Computed values

Ti migration by the vacancy mechanism in Ta2C (P-3m1) (on Ta's site, paired with a vacancy of Ta) was studied in DFT-r2SCAN, where its transition-state titanium magnetic moment equals 0 μ_B, its relaxation volume at the saddle point equals -4.0 Å^3 and its minimum Ti-C distance at the transition state equals 2.10 Å. Within PBEsol on r2SCAN geometries, Si on Hf's site (2.0 Å into the monoclinic HfO2(010) from the electrode's outer plane; nearest its centre are Si at 0.0 Å, O at 1.6 Å and O at 1.7 Å) in a stack of monoclinic-phase HfO2(010) capacitor with W(110) electrodes and 5.6 excess O atoms per nm² (remark: atoms' shifts narrowly missed their lab check; one small model of the interface; includes a wider rearrangement of the stack) is found to have an initial-state Hf 4f binding energy shift due to the defect, for a single atom 3.6 Å from the defect centre of -0.02 eV, an initial-state Hf 4f binding energy shift due to the defect, for a single atom 3.7 Å from the defect centre of -0.07 eV, an initial-state O 1s binding energy shift due to the defect, for a single atom 3.8 Å from the defect centre of -0.05 eV and an initial-state O 1s binding energy shift due to the defect, for a single atom 4.0 Å from the defect centre of -0.18 eV. The ligand transfer F* + Al(C2H5)3 → C2H5* + AlF(C2H5)2, which hands C2H5 to a top Hf atom (originally bonded to 5 F and 3 O) on fluorinated m-HfO2(-111) with 18.3 F/nm² (cell area 1.31 nm²) was studied in r2SCAN+rVV10 (remark: this method missed its lab check on barriers; a higher saddle may lie on the way; a more strongly bound state lies off this path; the starting site has a lower form; the surface is metastable, as it has a lower form), where its overall energy barrier, desorption included (largest energy rise from any state to any later state) equals 1.63 eV. The reaction 1/2 O2(g) → O(surface) on initially unpassivated GaAs(110) with oxygen adsorbed to an areal density of 2.2 atoms/nm² (cell area 1.35 nm²) was studied in RPBE//r2SCAN+rVV10 (remark: r2SCAN+rVV10 missed its lab check on metals; a rebuilt layer, which a real surface needn't reach), where its coverage-averaged reaction energy, 0 → this coverage equals -2.19 eV and its average ΔE of reaction over the coverage range from 0.7 per nm² to the present coverage equals -2.44 eV.